DFT results

Mo2S8SnW [P-6m2] by r²SCAN+D3(BJ) => lattice constant a 3.271 Å, lattice constant c 24.58 Å
AsGaNa [C2/m], (0 0 1) surface plane, 14.2 Å thin film by DFT-r2SCAN => calculated band gap 0.71 eV
YbCuAs2 [P4/nmm], (100) surface, 5.8 Å film by DFT-r2SCAN (remark: doubtful) => surface energy 1.22 J/m2
NbS8Sn3 [P2/m], sheet, 1L by DFT-r2SCAN => work function 5.77 eV
Br6CsPbTl [P312] by r²SCAN+rVV10 (remark: doubtful: it includes the strain energy of another functional's geometry) => formation energy -1.25 eV/atom
Cu2InAlS4 [Fmm2] by DFT-HSE06 => lattice constant c 10.86 Å, density 4.134 g/cm³, mean distance to the nearest neighbour 2.308 Å, mean distance from In to its 4 nearest neighbours 2.478 Å
Sr3AlO4H [I4/mcm], neutral Al vacancy, 36-atom cell, from the pure elements by vdW-DF2 (remark: doubtful: it includes the strain energy of another functional's geometry) => formation energy 11.35 eV
NaBiHf2O6 [C2/m], Cl substituting for O (2-fold site), 1 in 18 by DFT-PBEsol => lattice constant a 11.36 Å, lattice constant b 5.627 Å, lattice constant c 5.596 Å, mean distance from the doped site to its nearest neighbour 2.429 Å, change in volume per atom 0.838 %
Al8As3Sb5 [Pm] by DFT-r2SCAN => lattice constant a 5.971 Å, lattice constant b 8.478 Å, lattice constant c 8.483 Å
C2GaV3 [P6_3/mmc] by optB86b-vdW => density of states within about 0.4 eV of the Fermi level 0.564 states/eV per atom
Mo3Nb [Immm] by PET-OMAD-S (machine-learned potential) => volume 15.8 Å³/atom
MgRh5Ta4 [P4/mmm], neutral rhodium-on-magnesium antisite (Rh_{Mg}), supercell size: 40 atoms by TM => density of states within about 0.4 eV of the Fermi level 0.870 states/eV per atom
Ga2PtZr2 [P4/mbm], neutral platinum vacancy (V_{Pt}), 30-atom supercell, referenced to the pure elements by MS1 (remark: doubtful: it includes the strain energy of another functional's geometry) => formation energy 4.21 eV
Ca2Pd2Au3 [C2/m], (110) surface, 12.0 Å film by PET-OMat-S (machine-learned potential) => surface energy 0.93 J/m2
NiSiV [Pnma], (1 0 0) surface plane, 14.8 Å thin film by rev-vdW-DF2 (remark: doubtful: it includes the strain energy of another functional's geometry) => surface energy 3.18 J/m2
Co2CuNi [I-4m2], (1 0 0) surface plane, 7.0 Å thin film by DFT-r2SCAN => work function 4.61 eV
CHgN2 [P2_1/c], substitutional zinc on the mercury site (Zn_{Hg}), 1 in every 8 substituted by r²SCAN+rVV10 => lattice constant a 5.462 Å, lattice constant b 6.935 Å, lattice constant c 6.664 Å, mean distance from the doped site to its 2 nearest neighbours 1.982 Å, change in volume per atom -2.937 %
Ba2Au2SnAs [P-6m2], Ge substituting for As, 1 in 4 by DFT-r2SCAN => lattice constant a 4.625 Å, lattice constant c 9.727 Å, mean distance from the doped site to its 3 nearest neighbours 2.590 Å, change in volume per atom 0.468 %
As5Ga2In4P [P1] by DFT-r2SCAN => calculated widest gap near the Fermi level 0.336 eV, calculated gap between filled and empty levels 0.336 eV
AuGaSe2 [Pna2_1], (0 1 0) surface plane, 8.5 Å thin film by PET-OMAD-S+D3(BJ) (machine-learned potential) => surface energy 0.44 J/m2
CCr2Ga MAX phase, substitutional zirconium on the gallium site (Zr_{Ga}), 1 in every 8 substituted by MACE-MPA-0 (machine-learned potential) => substitution energy -0.27 eV
CoNi2Sn4 [R-3m] by DFT-PBEsol => lattice constant a 4.048 Å, lattice constant c 26.46 Å
As2AuTi6 [P31m] by r²SCAN+SOC => density of states within about 0.4 eV of the Fermi level 0.708 states/eV per atom
Rh5SiZr [P4/mmm], neutral argon in an interstitial position (Ar_{i}), supercell size: 28 atoms by AM05 => density of states within about 0.4 eV of the Fermi level 0.754 states/eV per atom
TiVO4 [P21/m], (010) surface, 3.7 Å film by DFT-r2SCAN => largest spin moment on one atom 0.767 μB
Sn3Ge6Si [Cm], Al substituting for Ge (site 2 of 6), 1 in 18 by optPBE-vdW => density of states within about 0.4 eV of the Fermi level 0.167 states/eV per atom
B2Ir5Sc2V [P4/mbm], substitutional manganese on the iridium site (Mn_{Ir}) (4-fold site), 1 in every 20 substituted by r²SCAN+rVV10 => density of states within about 0.4 eV of the Fermi level 0.321 states/eV per atom, spin polarisation near the Fermi level 52.34 %, largest spin moment on one atom 1.105 μB
Al3In5Pt6Si [R3] by DFT-r2SCAN => transverse speed of sound in a polycrystal 2.034 km/s, elastic Debye temperature 258.1 K
gamma2-Al8Mn5 by BEEF-vdW => density of states within about 0.4 eV of the Fermi level 0.751 states/eV per atom, spin polarisation near the Fermi level -8.83 %, largest spin moment on one atom 2.542 μB
BeGeN2, (110) film, ca. 7 Å thick, in the ordered crystal's own setting by mTASK => ionization potential 5.94 eV
AuPt3Zn2 [P4/mmm], (1 1 0) surface plane, 10.1 Å thin film by DFT-PBEsol (remark: doubtful) => density of states within about 0.2 eV of the Fermi level 0.334 states/eV per atom
epsilon-NTi2 [P4_2/mnm], substitutional niobium on the titanium site (Nb_{Ti}), 1 in every 16 substituted by DFT-r2SCAN => lattice constant a 4.949 Å, lattice constant c 3.028 Å, mean distance from the doped site to its 3 nearest neighbours 2.132 Å, change in volume per atom 0.734 %